Calculated properties

* TiN(111), with a full layer of NH in the places of the next N, surface N atom (bonded to H and 3 Ti, and to Zr of the adsorbate; 0.1 Å above the adsorbate-free surface's top heavy atom; one of 2 alike) beside the adsorbed product of the step N-H* + Zr(NMe2)4 → N-Zr(NMe2)3* + HNMe2, coverage 1.08 per nm²: PBEsol ΔSCF on r²SCAN+rVV10 geometries (remark: its lab check passed, but had no case like this; an idealized termination; the product may have lower forms) BE(N 1s) relative to the Fermi edge with single-line experimental calibration 397.01 eV, N 1s CLS relative to the substrate component -0.42 eV
* diamond-cubic Ge [Fd-3m, no. 227], carbon–fluorine complex (C_Ge–F_i), at the measured lattice, charge +1, Cs symmetry, atom: the defect's F, with 2 Ge as neighbours: r²SCAN Ge–F–Ge valence angle 150 °
* alpha-Al2O3, hafnium–hydrogen complex (Hf_Al–H_i), μ_tot(q = +2) = 0 μB, μ_tot(q = +1) = 1 μB, q = +2 in a metastable atomic configuration: r²SCAN (remark: one charge is never the lowest (negative U); the pair isn't bound at some charges; one vibration describes it poorly; such barriers missed their lab check, and real ones can be far lower) classical thermal barrier for electron capture from the 1D configuration-coordinate model, starting charge state +2 0.27 eV, ΔEb for e⁻ capture (Marcus), initial charge state +2 0.00 eV, ΔEb for hole capture, q = +1 (classical, from potential energy curves along the configuration coordinate) 0.00 eV, Marcus barrier for hole capture in charge state +1 0.05 eV
* 2H-MoS2 [P63/mmc], Nb on Mo's site next to a vacancy of S, 2H polytype, at the measured lattice, charge -1, atom: Nb with 5 S at 2.41 to 2.43 Å and 2 Mo at 3.09 Å, part of the defect: PBEsol ΔSCF on r²SCAN geometries (remark: such values missed their lab check, which had only other elements) Nb 3d binding energy minus that of niobium substituting for molybdenum in charge state -1 0.03 eV